1. rhombohedral ordered Si0.5Sn0.5 in No. 166: DFT-PBEsol average volume per atom 26.9 A^3/atom
2. hexagonal Ni4AlAs3 in No. 187: DFT-r2SCAN average volume per atom 13.9 A^3/atom
3. hexagonal HfMoSi in No. 189: DFT-r2SCAN average volume per atom 16.4 A^3/atom
4. monoclinic ordered CdS0.25Se0.75 in No. 6, -0.8% biaxial strain in the (001) plane: DFT-HSE06 average volume per atom 27.9 A^3/atom
5. rhombohedral CaLaZr2O6 in No. 155: SevenNet-l3i5 (machine-learned potential) average volume per atom 14.0 A^3/atom
6. monoclinic Al4SiGe3P4 in No. 8: DFT-r2SCAN average volume per atom 21.2 A^3/atom
7. tetragonal Nb2Al in No. 139: OFR2 average volume per atom 17.1 A^3/atom
8. orthorhombic Sr2AgMg in No. 38: MACE-MPA-0 (machine-learned potential) average volume per atom 35.6 A^3/atom
9. monoclinic Ta3NbAs2P2 in No. 8: DFT-r2SCAN average volume per atom 16.6 A^3/atom
10. orthorhombic NaTl3Br4 in No. 65, +3% uniaxial strain along [010]: DFT-PBEsol average volume per atom 34.0 A^3/atom
11. trigonal GaAl3N2As2 in No. 156: DFT-r2SCAN average volume per atom 16.3 A^3/atom
12. orthorhombic Cs2AuBi in No. 63: DFT-HSE06 average volume per atom 45.3 A^3/atom